{"formula": "Hf2Zr3P2Te4", "sg": "R-3m", "xc": "r²SCAN+rVV10", "optical absorption per unit volume of a small spherical particle in water between 400 and 700 nm [μm²/μm³]": 15, "optical absorption per unit volume of a small spherical particle in water between 700 and 1350 nm [μm²/μm³]": 5.5}